Computed values

gaseous Zr(NMe2)4(NH3) was studied in PBE0-D3(BJ), where its r_min(Zr–N), centre to ligand equals 2.065 Å, its longest zirconium-nitrogen distance from centre to ligand equals 2.551 Å, its intrinsic atomic orbital charge on the central Zr equals 1.39 e and its Bader charge of the central Zr atom equals 2.43 e.

gaseous Zr(NCO)(NMe2)3 was studied in PBE0-D3(BJ), where its r_min(Zr–N), centre to ligand equals 2.025 Å, its longest zirconium-nitrogen distance from centre to ligand equals 2.102 Å, its intrinsic atomic orbital charge on the central Zr equals 1.40 e and its Bader charge of the central Zr atom equals 2.42 e.

Within ωB97X-D3(BJ), gaseous Zr(NMe2)2(OH)2⁺ (doublet, cation of: bis(dimethylamido)dihydroxozirconium) is found to have a distance from the Zr centre to the nearest ligand N atom of 1.999 Å, a longest Zr–N distance from the central atom to a ligand of 2.207 Å, a center-to-ligand Zr-O separation of 1.915 Å, an angle N-Zr-N of 93 deg, a smallest angle subtended at zirconium by its nitrogen and oxygen neighbours of 105 deg and a largest angle subtended at Zr by N and O of 111 deg.

Within PBE0-D3(BJ), gaseous Zr(NMe2)3(NSi2H6) (NSi2H6: disilylamido) is found to have a r_min(Zr–N), centre to ligand of 2.029 Å, a longest zirconium-nitrogen distance from centre to ligand of 2.117 Å, an intrinsic atomic orbital charge on the central Zr of 1.39 e and a Bader charge of the central Zr atom of 2.39 e.

Within ωB97X-D3(BJ), gaseous Zr(NEtMe)3⁻ (singlet, anion of: tris(ethylmethylamido)zirconium) (remark: more diffuse functions might bind the anion more) is found to have a distance from the Zr centre to the nearest ligand N atom of 2.076 Å, a longest Zr–N distance from the central atom to a ligand of 2.087 Å, a min ∠N-Zr-N of 115 deg and a largest N–Zr–N bond angle of 125 deg.

Within PBE0-D3(BJ), gaseous Zr(NMe2)4(C2H4) is found to have a r_min(Zr–N), centre to ligand of 2.042 Å, a longest zirconium-nitrogen distance from centre to ligand of 2.064 Å, a r_min(Zr–C), centre to ligand of 4.253 Å, a longest zirconium-carbon distance from centre to ligand of 4.417 Å, an intrinsic atomic orbital charge on the central Zr of 1.38 e and a Bader charge of the central Zr atom of 2.39 e.

gaseous Zr(NMe2)3(dmae) (dmae: 2-dimethylaminoethoxo) was studied in PBE0-D3(BJ), where its r_min(Zr–N), centre to ligand equals 2.069 Å, its longest zirconium-nitrogen distance from centre to ligand equals 2.626 Å, its R(Zr-O), central atom-ligand equals 1.999 Å, its intrinsic atomic orbital charge on the central Zr equals 1.45 e and its Bader charge of the central Zr atom equals 2.47 e.

Within ωB97X-D3(BJ), gaseous Zr(NEtMe)2⁺ (doublet, rearranged, cation of: bis(ethylmethylamido)zirconium) is found to have a shortest Zr–N distance of 1.974 Å.